TiHf3C2Sb2 (No. 156) was studied in r2SCAN, where its volume-normalized absorption cross section of a small nanosphere in water (400–700 nm) equals 18 μm²/μm³ and its volume-normalized absorption cross section of a small nanosphere in water (700–1350 nm) equals 5.3 μm²/μm³.
SnAu2BaGe (No. 129) was studied in r2SCAN, where its volume-normalized absorption cross section of a small nanosphere in water (400–700 nm) equals 22 μm²/μm³ and its volume-normalized absorption cross section of a small nanosphere in water (700–1350 nm) equals 6.3 μm²/μm³.
Within r2SCAN, InRh6U (No. 123) is found to have a volume-normalized absorption cross section of a small nanosphere in water (400–700 nm) of 9.6 μm²/μm³ and a volume-normalized absorption cross section of a small nanosphere in water (700–1350 nm) of 3.2 μm²/μm³.
Within r2SCAN, AgPd5Sc6 (No. 71) is found to have a volume-normalized absorption cross section of a small nanosphere in water (400–700 nm) of 31 μm²/μm³ and a volume-normalized absorption cross section of a small nanosphere in water (700–1350 nm) of 6.7 μm²/μm³.
Within r2SCAN, Sc4TiRu5 (P4/mmm) is found to have a volume-normalized absorption cross section of a small nanosphere in water (400–700 nm) of 12 μm²/μm³ and a volume-normalized absorption cross section of a small nanosphere in water (700–1350 nm) of 8.9 μm²/μm³.
Within r2SCAN, Pd4Sc3Ca (No. 166) is found to have a volume-normalized absorption cross section of a small nanosphere in water (400–700 nm) of 34 μm²/μm³ and a volume-normalized absorption cross section of a small nanosphere in water (700–1350 nm) of 5.5 μm²/μm³.
SnInPt4La2 (No. 164) was studied in r2SCAN, where its volume-normalized absorption cross section of a small nanosphere in water (400–700 nm) equals 22 μm²/μm³ and its volume-normalized absorption cross section of a small nanosphere in water (700–1350 nm) equals 6.1 μm²/μm³.
Within r2SCAN, Hf2Zr3Rh2 (C2/m) is found to have a volume-normalized absorption cross section of a small nanosphere in water (400–700 nm) of 15 μm²/μm³ and a volume-normalized absorption cross section of a small nanosphere in water (700–1350 nm) of 4.8 μm²/μm³.